compound; symmetry; theory; cell length a [angstrom]; lattice parameter b [angstrom]; cell length c [angstrom]; mass per unit volume [g/cm³]; average distance from each atom to its closest neighbor [angstrom]; ∠(a, c) of the conventional cell [deg]
ordered KI1.5Br0.5; C2/m, no. 12; PBEsol; 9.491; 5.180; 12.77; 3.023; 3.108; 109.5